Computed values

Calculations on a neutral N interstitial (N_i) in Ba4NaB3N6 (Im-3m, #229) (28 atoms per supercell, pure elements as reference) with WC (remark: doubtful: it includes the strain energy of another functional's geometry) yield a formation energy of 1.8 eV.

Calculations on the (110) face of PdV (Pnma, #62) (film 7.9 angstroms in thickness) with HSE06 (remark: doubtful: it includes the strain energy of another functional's geometry) yield a surface energy of 1.9 J m⁻².